First-principles data

We ran r2SCAN+rVV10 with HSE06 band edges on the ZnPS₃/SnS₂ vdW heterojunction and found that its conduction-band offset (ZnPS₃ minus SnS₂) is 1.61 eV.
When PtSeTe on WS2 is calculated with r2SCAN+rVV10 with HSE06 band edges, the conduction-band offset (PtSeTe minus WS₂) is 0.0416 eV.
When the WTeS/ZrSe₂ vdW heterojunction is calculated with r2SCAN+rVV10 with HSE06 band edges, the conduction-band offset (WTeS minus ZrSe₂) is 0.514 eV.
We ran r2SCAN+rVV10 with HSE06 band edges on the MgCl₂/WSi₂N₄ vdW heterojunction and found that its conduction-band offset (MgCl₂ minus WSi₂N₄) is 1.16 eV.
When the LaOBr/WSi₂N₄ vdW heterojunction is calculated with r2SCAN+rVV10 with HSE06 band edges, the conduction-band offset (LaOBr minus WSi₂N₄) is 0.568 eV.
We ran r2SCAN+rVV10 with HSE06 band edges on the BN/ZrSe₃ vdW heterojunction and found that its conduction-band offset (BN minus ZrSe₃) is 3.51 eV.
We ran r2SCAN+rVV10 with HSE06 band edges on the MoSeTe/MoₓW₁₋ₓS₂ (x = 0.25) vdW heterojunction and found that its conduction-band offset (MoSeTe minus Mo₀.₂₅W₀.₇₅S₂) is 0.466 eV.
We ran r2SCAN+rVV10 with HSE06 band edges on the WS₂/HfNCl vdW heterojunction and found that its conduction-band offset (WS₂ minus HfNCl) is 0.293 eV.
When the Bi₂Se₃/WSeS vdW heterojunction is calculated with r2SCAN+rVV10 with HSE06 band edges, the conduction-band offset (Bi₂Se₃ minus WSeS) is -1.37 eV.
When the MgBr₂/MoTe₂ vdW heterojunction is calculated with r2SCAN+rVV10 with HSE06 band edges, the conduction-band offset (MgBr₂ minus MoTe₂) is 1.51 eV.
We ran r2SCAN+rVV10 with HSE06 band edges on the HfNCl/PtTe₂ vdW heterojunction and found that its conduction-band offset (HfNCl minus PtTe₂) is -0.259 eV.
When the PtTeSe/HfS₂ vdW heterojunction is calculated with r2SCAN+rVV10 with HSE06 band edges, the conduction-band offset (PtTeSe minus HfS₂) is 0.317 eV.
We ran r2SCAN+rVV10 with HSE06 band edges on the In2Se3-oct/MoO₃ vdW heterojunction (remark: unreliable, as it has next to no gap) and found that its conduction-band offset (In₂Se₃-oct minus MoO₃) is 1.01 eV.
When the BiITe/BiOBr vdW heterojunction is calculated with r2SCAN+rVV10 with HSE06 band edges, the conduction-band offset (BiITe minus BiOBr) is 0.235 eV.
We ran r2SCAN+rVV10 with HSE06 band edges on SnS2 on Bi2Te3 and found that its conduction-band offset (SnS₂ minus Bi₂Te₃) is 0.221 eV.
We ran r2SCAN+rVV10 with HSE06 band edges on the CdBr₂/HfSe₃ vdW heterojunction and found that its conduction-band offset (CdBr₂ minus HfSe₃) is 1.09 eV.
When Mo0.5W0.5Se2 on PbBi2Te4 is calculated with r2SCAN+rVV10 with HSE06 band edges, the conduction-band offset (Mo₀.₅W₀.₅Se₂ minus PbBi₂Te₄) is 1.28 eV.
When PbO on PbFI is calculated with r2SCAN+rVV10 with HSE06 band edges, the conduction-band offset (PbO minus PbFI) is 2.41 eV.
We ran r2SCAN+rVV10 with HSE06 band edges on HfSeS on MoO3 (remark: unreliable, as it has next to no gap) and found that its conduction-band offset (HfSeS minus MoO₃) is 0.827 eV.
We ran r2SCAN+rVV10 with HSE06 band edges on the In2Se3-oct/SnS₂ vdW heterojunction and found that its conduction-band offset (In₂Se₃-oct minus SnS₂) is -0.462 eV.
We ran r2SCAN+rVV10 with HSE06 band edges on MgAl2S4 on MoSe2 and found that its conduction-band offset (MgAl₂S₄ minus MoSe₂) is 0.891 eV.
When the HfSe₂/GeS vdW heterojunction is calculated with r2SCAN+rVV10 with HSE06 band edges, the conduction-band offset (HfSe₂ minus GeS) is -1.58 eV.
We ran r2SCAN+rVV10 with HSE06 band edges on MoSi2N4 on Sb2Te2Se and found that its conduction-band offset (MoSi₂N₄ minus Sb₂Te₂Se) is 0.802 eV.
We ran r2SCAN+rVV10 with HSE06 band edges on the PtSe₂/MoSi₂N₄ vdW heterojunction and found that its conduction-band offset (PtSe₂ minus MoSi₂N₄) is -0.497 eV.
We ran r2SCAN+rVV10 with HSE06 band edges on the MoₓW₁₋ₓTe₂ (x = 0.5)/SiH vdW heterojunction and found that its conduction-band offset (Mo₀.₅W₀.₅Te₂ minus SiH) is -0.969 eV.
When the WS₂/PtTeS vdW heterojunction is calculated with r2SCAN+rVV10 with HSE06 band edges, the conduction-band offset (WS₂ minus PtTeS) is 1.42 eV.
When the MoSi₂N₄/GaGeTe vdW heterojunction is calculated with r2SCAN+rVV10 with HSE06 band edges, the conduction-band offset (MoSi₂N₄ minus GaGeTe) is 0.0965 eV.
We ran r2SCAN+rVV10 with HSE06 band edges on the BiClTe/MgAl₂Se₄ vdW heterojunction and found that its conduction-band offset (BiClTe minus MgAl₂Se₄) is -1.14 eV.
When HfS3 on PbI2 is calculated with r2SCAN+rVV10 with HSE06 band edges, the conduction-band offset (HfS₃ minus PbI₂) is -0.378 eV.
When the SnSe₂/HgI₂ vdW heterojunction is calculated with r2SCAN+rVV10 with HSE06 band edges, the conduction-band offset (SnSe₂ minus HgI₂) is -1.14 eV.
When the PbFI/In2Se3-tet vdW heterojunction is calculated with r2SCAN+rVV10 with HSE06 band edges, the conduction-band offset (PbFI minus In₂Se₃-tet) is -0.182 eV.
We ran r2SCAN+rVV10 with HSE06 band edges on the MoSeTe/ZrSSe vdW heterojunction (remark: unreliable, as it has next to no gap) and found that its conduction-band offset (MoSeTe minus ZrSSe) is 1.29 eV.